DFT results

Formula, Space group, measured, Functional, Remark, Formation enthalpy [eV atom⁻¹]
CaAl2As2, #166, -, optB88-vdW, doubtful: it includes the strain energy of another functional's geometry, -0.83
LiZrRhGe, F-43m, -, RPA@r2SCAN, -, -0.78
In4CN2O, #121, -, HSE06 hybrid DFT, doubtful: it includes the strain energy of another functional's geometry, -0.06
Ta2Se5, #15, -, SevenNet-l3i5+D3(BJ) (machine-learned potential), -, -0.53
Ag2HgSiTe2Se2, #7, -, MACE-MPA-0 (machine-learned potential), -, -0.21
BeCd3TeS3, #160, -, HSE06 hybrid DFT, -, -0.72
Zr4Ta4AgAu3, #107, -, DFT-LDA, doubtful: it includes the strain energy of another functional's geometry, -0.28
Cu3Ge (copper germanide), #221, -, GGA-PBEsol, -, -0.02
TaNbRuCu, #10, -, BEEF-vdW, -, -0.06
NaSnP, #156, -, GGA-PBEsol, -, -0.31
TaWMo2N4, Amm2, -, GGA-PBEsol, -, -0.67
Ag2CuIn, #216, -, r2SCAN meta-GGA, -, 0.03
CaCu4Zn2, I4/mmm, -, HSE06 hybrid DFT, -, -0.13
Sr2BaBN3, #123, -, HSE06 hybrid DFT, -, -0.87
Mn2CoGa, #216, -, RPA@PBEsol, doubtful: it includes the strain energy of another functional's geometry, -0.22
HgZn4S5, I-4, -, GGA-PBEsol, -, -0.70
MgZn5Se6, #8, -, HSE06 hybrid DFT, -, -0.96
LiCaTeI, R3m, -, DFT-LDA, -, -1.46
Al4Se3STe2, C2, -, GGA-PBEsol, -, -0.60
BaLaCu2As2, #164, -, PET-OMat-S (machine-learned potential), -, -0.84
Ti2N2O, C2/m, -, r2SCAN+rVV10, -, -2.18
Ta2TiMo3, #123, -, PET-OMat-S (machine-learned potential), -, -0.13
TiNbNi2Zn2, P-3m1, -, r2SCAN meta-GGA, -, -0.29
AgInSe2 (silver indium selenide), #166, AgInSe2 (I-42d): formation enthalpy = -241.8 kJ/mol, rMS-RPBEl, -, -0.24